{"formula": "Al2Ta2Zr2HfSi(110) surface", "sg": "Cmcm, orthorhombic", "xc": "DFT (r2SCAN)", "surface energy [J/m2]": 2.19}
{"formula": "silver scandium iridium oxide AgScIr2O6", "sg": "Cmmm, orthorhombic", "xc": "DFT (r2SCAN)", "net moment [μB/atom]": 0.00}
{"formula": "zinc manganese oxide Zn3Mn5O8", "sg": "P63mc, hexagonal", "xc": "r2SCAN+U", "calculated least direct gap [eV]": 0.88}
{"formula": "manganese hafnium selenide Mn2HfSe4", "sg": "Cmmm, orthorhombic", "xc": "r2SCAN+rVV10", "largest atomic moment [μB]": 4.33, "magnetisation [T]": 0.00, "lead of parallel spins over the best other order [meV per magnetic atom]": -86}
{"formula": "aluminum tin nitride Al2Sn3N4", "sg": "P3m1, trigonal", "xc": "r2SCAN+rVV10", "energy of formation [eV/atom]": -0.69}
{"formula": "strontium lead arsenide SrPbAs2", "sg": "I-42d, tetragonal", "xc": "r2SCAN+rVV10", "density [g/cm³]": 5.89, "energy above competing phases [meV/atom]": 306, "cohesive energy [eV/atom]": 3.27}
{"formula": "intermetallic Th4Ir7Cu(01-12) surface", "sg": "R-3m, rhombohedral", "xc": "DFT (r2SCAN)", "surface energy [J/m2]": 1.80}
{"formula": "TiLaSbS6", "sg": "P21/m, monoclinic", "case": "no spin", "xc": "r2SCAN+rVV10", "energy of formation [eV/atom]": -1.23}
{"formula": "scandium iridium boride Sc6Ir2B", "sg": "P-62m, hexagonal", "xc": "DFT (r2SCAN)", "density [g/cm³]": 6.60, "energy above competing phases [meV/atom]": 227, "cohesive energy [eV/atom]": 5.50, "states at Fermi level [per eV per atom]": 0.74}
{"formula": "barium nickel palladium oxide Ba2NiPdO5", "sg": "C2/m, monoclinic", "xc": "r2SCAN+U", "volume [Å³/atom]": 14.5}
{"formula": "K2TeSe3", "sg": "P21/c, monoclinic", "xc": "r2SCAN+rVV10", "density [g/cm³]": 3.54, "energy above competing phases [meV/atom]": 8, "cohesive energy [eV/atom]": 2.90}
{"formula": "HgBaICl", "sg": "P4/nmm, tetragonal", "xc": "DFT (r2SCAN)", "shear modulus [GPa]": 5, "Young's modulus [GPa]": 14}
{"formula": "BiGeS4", "sg": "P21/c, monoclinic", "xc": "r2SCAN+rVV10", "energy of formation [eV/atom]": -0.24}
{"formula": "cobalt sulfide CoS", "sg": "P4/nmm, tetragonal", "xc": "r2SCAN+rVV10", "calculated band gap [eV]": 0.00}
{"formula": "Zr2SiN4", "sg": "Pnma", "xc": "DFT (r2SCAN)", "net moment [μB/atom]": 0.00}
{"formula": "KAgCuF6", "sg": "C2/c", "xc": "r2SCAN+rVV10", "energy of formation [eV/atom]": -1.93}
{"formula": "CTeO5", "sg": "C2/c, monoclinic", "xc": "r2SCAN+rVV10", "volume [Å³/atom]": 12.7}
{"formula": "chromium boride Cr6B", "sg": "P4/mmm, tetragonal", "xc": "DFT (r2SCAN)", "net moment [μB/atom]": 0.38}
{"formula": "magnesium zinc selenide MgZnSe2", "sg": "Pmn21, orthorhombic", "xc": "r2SCAN+rVV10", "bulk modulus [GPa]": 58}
{"formula": "orthorhombic CoMnSi(210) surface", "sg": "Pnma, orthorhombic", "xc": "DFT (r2SCAN)", "work function [eV]": 4.73}
{"formula": "Mn3Ni4Ga", "sg": "P4/mmm", "xc": "DFT (r2SCAN)", "volume [Å³/atom]": 12.3}
{"formula": "titanium tungsten oxide Ti3WO8", "sg": "Pm, monoclinic", "xc": "r2SCAN+U", "bulk modulus [GPa]": 203}
{"formula": "MgMn2Te3", "sg": "Cmc21", "xc": "r2SCAN+rVV10", "bulk modulus [GPa]": 41}
{"formula": "Nb4SiC2(023) surface", "sg": "Cmcm, orthorhombic", "xc": "DFT (r2SCAN)", "work function [eV]": 3.75}